Calculated properties

- wurtzite-type CoO(0001) surface with a bridging OH coverage of 5.7 nm⁻² (model of the native oxide of Co), reaction pyridine → C5H4N* + H* (by C-H scission), in-plane cell area 1.40 nm²: HSE06-D3(BJ)//r2SCAN+rVV10 (remark: not checked against measurements; other bonds change too) reaction energy (from the separated reactants to the adsorbed products) -0.66 eV
- gas-phase reaction SiH3(tBu) → SiH3 + tBu: a collision-limit estimate on ωB97M(2)//PBE0-D3(BJ) (remark: not checked against measurements) log10 of an upper bound on the high-pressure rate constant in s⁻¹ (200 °C) -17.6, log10 of an upper bound on the high-pressure rate constant in s⁻¹ (300 °C) -11.1, log10 of an upper bound on the high-pressure rate constant in s⁻¹ (400 °C) -6.6
- Mo(111) with adsorbed CHCCHCHCCH: rev-vdW-DF2 zero-point energy change on adsorption -0.03 eV, net Bader charge on the adsorbate -2.76 e, work function change on adsorption (one adsorbate per 1.2 nm²) -0.23 eV, highest harmonic wavenumber of the adsorbate 3037 cm-1
- scission of CH2CH(O)CH2NC* into CH2CHCH2NC* and O* on the (100) face of the δ phase of Ni2Si terminated by Ni (axes b < a < c): harmonic transition-state theory on rev-vdW-DF2 (remark: this method missed its lab check on barriers) log10 of the forward rate constant in s⁻¹ (200 °C) 8.3, log10 of the forward rate constant in s⁻¹ (300 °C) 9.2, log10 of the forward rate constant in s⁻¹ (400 °C) 9.8, log10 of the backward rate constant in s⁻¹ (300 °C, per site at unit coverages) 1.9
- the reaction CH3CH2C(C)(O)CHCHC* → CH3CH2C(O)CHCHC* + C* on Rh(211): rev-vdW-DF2 C-C distance in the transition state (breaking bond) 2.08 Å, magnitude of the transition state's imaginary frequency (rigid slab) 403 cm-1, net Bader charge on the adsorbate in the transition state -1.08 e, zero-point correction to the forward barrier -0.08 eV
- Al(CH3)Br adsorbed on Al-terminated γ-TiAl(110): rev-vdW-DF2 shortest bond from adsorbate Al to surface Ti 2.65 Å, shortest bond from adsorbate Al to surface Al 2.85 Å, shortest bond from adsorbate Br to surface Al 2.51 Å, Al-Br bond length within the adsorbate 2.65 Å, Al-C bond length within the adsorbate 1.98 Å, C-H bond length within the adsorbate 1.10 Å
- the gas-phase dissociation ZrMeCl3⁻ → ZrCl3 + CH3⁻: ωB97M-V//ωB97X-D3(BJ) (remark: not checked against measurements) dissociation energy at 0 K 4.22 eV
- gas-phase reaction SiF3CH3 → SiF3CH2 + H: r2SCAN-D4//PBE0-D3(BJ) (remark: not checked against measurements) reaction enthalpy at 298 K 413.5 kJ/mol
- vitreous SiO2, one He atom: r2SCAN+rVV10 (remark: a learned potential made the glass) barrier to permeation (highest point of the easiest path through the glass, relative to the free gas, median over 5 cells) 0.18 eV, barrier to permeation with zero-point energy (highest point of the easiest path through the glass, relative to the free gas, median over 5 cells) 0.22 eV, barrier to diffusion (highest point of the easiest path through the glass, relative to the lowest site, median over 5 cells) 0.22 eV, barrier to diffusion with zero-point energy (highest point of the easiest path through the glass, relative to the lowest site, median over 5 cells) 0.25 eV
- amorphous 2:1:3 indium-gallium-zinc oxide, O atom (bonded to 2 In and 2 Zn; 3.01 Å from the defect) at an O vacancy holding one H (charge -1; as H on metal; the missing O was bonded to 2 In and 2 Zn; nearest metals Zn at 1.9 Å, In at 1.9 Å, Zn at 2.3 Å, In at 2.6 Å and Zn at 3.7 Å): DFT (r2SCAN) (remark: such values missed their lab check; a learned potential made the glass; it may ionize in a larger cell; metals trap two of the electrons, and in HSE06 such forms are almost never as stable as charge +1; the sign means little, as η is near 1) quadrupole coupling C_Q of ¹⁷O -2.24 MHz, field-gradient asymmetry η 0.91
- alpha-Al2O3 (R-3c), P on O's site, charge -1, atom: P with 4 Al at 2.09 to 2.16 Å, part of the defect: HSE06 ΔSCF on r2SCAN geometries (remark: such values missed their lab check, which had only other elements) core-level P 2p binding-energy shift (relative to P on Al's site at charge +2) -11.30 eV
- vacant O site in amorphous In–Ga oxide (In:Ga = 1:1), 180-atom cell, configuration 2: DD-PBE0 + transition-state theory with r2SCAN prefactors (remark: a learned potential made the glass; not checked against measurements; corrected for the glass's own relaxation) log10 of the defect's diffusivity in cm²/s (charge +2, at 100 °C) -17.8, log10 of the defect's diffusivity in cm²/s (charge +2, at 200 °C) -14.4, log10 of the defect's diffusivity in cm²/s (charge +2, at 300 °C) -12.1, log10 of the defect's diffusivity in cm²/s (charge +2, at 400 °C) -10.6
- otherwise H-covered 4H-SiC(000-1) with bilayer steps, reaction BH3(g) → BH2* + H* (dissociative adsorption) at two neighbouring atoms of a step's edge (bare Si and bare Si), 2.62 nm² cell: r2SCAN+rVV10 length of the new B-Si bond in the product 2.06 Å, length of the new H-Si bond in the product 1.65 Å
- B + Os system (two neutral atoms in free space), lowest electronic state found, positive when Os carries the partial positive charge: scalar-relativistic r2SCAN dipole moment (1.1 Å apart) 1.79 D, dipole moment (1.2 Å apart) 2.24 D, dipole moment (1.3 Å apart) 2.51 D, dipole moment (1.4 Å apart) 2.62 D, dipole moment (1.5 Å apart) 2.18 D
- lone Cd atom on a substrate-free pristine 1T-ZrS2 single layer, at the saddle point for penetration through the sheet: r2SCAN+rVV10 distance from the sheet's mid-plane 0.02 Å, Bader charge of Cd 0.73 e, shortest Cd-S distance 2.43 Å, shortest Cd-Zr distance 2.73 Å, deformation energy of the sheet 4.39 eV
- gaseous NiF(OH), name: fluoro(hydroxo)nickel: ωB97X-D3(BJ) harmonic wavenumber (mode 1 of 6 in ascending order) 141 cm-1, harmonic wavenumber (mode 2 of 6 in ascending order) 152 cm-1, harmonic wavenumber (mode 3 of 6 in ascending order) 463 cm-1, harmonic wavenumber (mode 4 of 6 in ascending order) 632 cm-1, harmonic wavenumber (mode 5 of 6 in ascending order) 808 cm-1, harmonic wavenumber (mode 6 of 6 in ascending order) 3946 cm-1